First-principles data

Janus SnSSe (P3m1) (-1.2% biaxial strain in the (0001) plane) was studied in PBE+D3(BJ), where its relative change in the (0001) interplanar spacing equals 1.150 %.

Within PBE+U, cobalt ferrite (Fd-3m) is found to have a net magnetization of 1.86 μ_B/atom. When it is measured, the saturation moment per atom is 0.529 μB (spinel).

Within PET-OMAD-S (machine-learned potential), In2SbI (P-6m2) (remark: doubtful: it includes the strain energy of another functional's geometry) is found to have a heat of formation of -0.03 eV per atom.

Within PBEsol, D019 Ti3Ga (P63/mmc) (+1.5% shear strain between [11-20] and [0001]) is found to have a strain energy per atom of 0.664 meV atom⁻¹ and a shearing stress (τ) of 0.903 GPa.

niobium(V) oxide (Pmm2) (+1% biaxial strain in the (010) plane) was studied in SevenNet-0 (machine-learned potential), where its strain energy per atom equals 3.611 meV atom⁻¹ and its mean in-plane normal stress in the tension-positive convention equals 4.409 GPa.

NaLiCl2 (P4/mmm) was studied in PBEsol (remark: doubtful), where its direction-averaged hole mass m_h (harmonic mean) equals 1.229 m_e.

Within PBEsol, rock-salt lithium chloride (-2% biaxial strain in the (110) plane) is found to have a static k value of 10.4. Measurements on unstrained LiCl (Fm-3m) find a static permittivity of 11.95.

A sheet of BiSbSe3 was studied in r²SCAN (remark: doubtful), where its direction-averaged hole mass m_h (harmonic mean) equals 1.089 m_e.

Within rev-vdW-DF2, SiC (P63/mmc) is found to have an electron effective mass of 0.17 m_e. Experiment gives SiC (α, wurtzite, P63mc) an electron mass of 0.6 m_e.

cubic SnHfO3 (at 12 GPa) was studied in PBE0@PBE, where its theoretical E_g equals 3.31 eV.

Within PBEsol, NiAs-type MnSe (P63/mmc) (-2% biaxial strain in the (0001) plane) is found to have a maximum local spin moment of 3.705 Bohr magnetons, a strain energy per atom of 4.552 meV atom⁻¹ and a mean in-plane normal stress in the tension-positive convention of -2.091 GPa.

Within PBE+D3, Be2Zn3S3Se2 (R3m) is found to have a direction-averaged hole mass m_h (harmonic mean) of 0.465 m_e.

Within PBEsol, Ti2AlN3 (P63mc) (on the lattice of In2AlN3) is found to have an average DOS within approximately ±0.4 eV of the Fermi level of 0.572 states/eV per atom.

GaAlSb2 (P3m1) (-4.5% biaxial strain in the (11-20) plane, other dimensions held) was studied in HSE06@PBE, where its theoretical E_g equals 0.63 eV.

Within mBJ, In3BN4 (Pm) is found to have an electron effective mass of 0.17 m_e.

Ta2WMo2 (C2/m) (+0.5% biaxial strain in the (001) plane) was studied in EAM (force field), where its strain energy per atom equals 1.064 meV atom⁻¹ and its mean in-plane normal stress in the tension-positive convention equals 2.053 GPa.

Within r²SCAN, ditantalum nitride (I41/amd) (remark: doubtful: it includes the strain energy of another functional's geometry) is found to have a heat of formation of -0.94 eV per atom. Experiment gives Ta2N (phase not stated) a formation enthalpy of -270.9 kJ/mol (298 K).

LaCu2 (P6/mmm) was studied in PBEsol, where its lowest zone-center optical phonon frequency (negative if imaginary) equals 127.3 cm^-1.

half-Heusler MgAuSn (+2.4% uniaxial strain along [110]) was studied in PBEsol, where its average DOS within approximately ±0.2 eV of the Fermi level equals 0.345 states/eV per atom, its average v_F equals 9.754 10⁵ m/s, its strain energy per atom equals 3.781 meV atom⁻¹ and its uniaxial normal stress (compression negative) equals 2.160 GPa.

Sn7C (Cm) was studied in LAK (remark: doubtful: it includes the strain energy of another functional's geometry), where its heat of formation equals 0.51 eV per atom.

Within PBEsol, fluorite-type PtSn2 is found to have an average DOS within approximately ±0.2 eV of the Fermi level of 0.347 states/eV per atom, an isotropic shear modulus μ (Hill approximation) of 27.09 GPa, an E_VRH of 74.90 GPa, a C11 of 150.3 GPa, a C12 of 84.10 GPa and a C44 of 23.70 GPa.

β-copper mercury iodide (I-42m) was studied in LDA, where its electron effective mass equals 0.16 m_e.

Within PBEsol, matlockite (PbFCl) (P4/nmm) (-1% biaxial strain in the (100) plane) is found to have a lowest zone-center optical phonon frequency (negative if imaginary) of 45.23 cm^-1, an average ε_∞ of 4.828 and a mean long-wavelength refractive index of 2.197. Experiment gives unstrained PbFCl (matlockite, P4/nmm) a refractive index of 2.1 (at 589 nm).

Within GFN1-xTB (tight binding), a sheet of WS2 (remark: without LO-TO splitting) is found to have a top zone-centre optical mode of 450 cm^-1.

Within PBEsol, BaSrTi2O6 (P4mm) (+1% biaxial strain in the (110) plane) is found to have a unit-cell edge length a of 3.938 Å, a lattice constant c of 8.024 Å, a ρ_calc of 5.562 g/cc, an avg. NN distance r_NN of 2.073 Å, a minimum first-shell coordination distance d_min of O of 1.823 Å and a distance from oxygen to the furthest atom in its first coordination sphere of 2.091 Å.

Heusler ScPd2In was studied in PET-OMat-S (machine-learned potential), where its mean atomic volume equals 17.9 Å³ per atom.

Within PBE, Li2Pd3SeO8 (R-3m) (on the lattice of Li2Pd3TeO8) is found to have an average DOS within approximately ±0.4 eV of the Fermi level of 0.454 states/eV per atom.

K4ZnAsP (R3m) (+1.5% uniaxial strain along [11-20]) was studied in MACE-MPA-0 (machine-learned potential), where its strain energy per atom equals 0.581 meV atom⁻¹ and its uniaxial normal stress (compression negative) equals 0.344 GPa.

RuCo2Ni2Si10 (I4mm) was studied in GFN1-xTB (tight binding) (remark: doubtful: it relaxed to a cell whose proportions differ from the given one's by over 8%), where its mean atomic volume equals 14.8 Å³ per atom.

silver indium selenide (R-3m) (+2.4% uniaxial strain along [1-100]) was studied in PET-OMat-S (machine-learned potential), where its strain energy per atom equals 1.479 meV atom⁻¹ and its uniaxial normal stress (compression negative) equals 0.716 GPa.

PbTiO3 (Amm2) (+1% biaxial strain in the (001) plane) was studied in PBE, where its strain energy per atom equals 2.301 meV atom⁻¹ and its mean in-plane normal stress in the tension-positive convention equals 2.793 GPa.

Within PBEsol, titanium orthosilicate (Cmmm) (+4.5% uniaxial strain along [001]) is found to have a distance from oxygen to the furthest atom in its first coordination sphere of 1.970 Å and an average strain perpendicular to the loading direction of -1.355 %.